Fe$_{3}$Ni$_{13}$ intermetallic (Im-3m)
functional: r²SCAN
spin polarization of the current (negative for minority spin): 76 %
minimum plasma frequency over all directions: 6.16 eV
largest plasma energy ħω_p along any direction: 6.16 eV
ρ$_{0λ}$: 8.8 10⁻¹⁶ Ω m²
resistivity–mean free path product along the most favorable axis: 8.8 10⁻¹⁶ Ω m²
ρλ figure of merit along the least favorable axis: 8.8 10⁻¹⁶ Ω m²

Mn$_{3}$Co$_{4}$Si (manganese cobalt silicide) (R-3m)
functional: r²SCAN
spin polarization of the current (negative for minority spin): 100 %
minimum plasma frequency over all directions: 2.37 eV
largest plasma energy ħω_p along any direction: 2.87 eV
ρ$_{0λ}$: 19.4 10⁻¹⁶ Ω m²
resistivity–mean free path product along the most favorable axis: 17.9 10⁻¹⁶ Ω m²
ρλ figure of merit along the least favorable axis: 23.4 10⁻¹⁶ Ω m²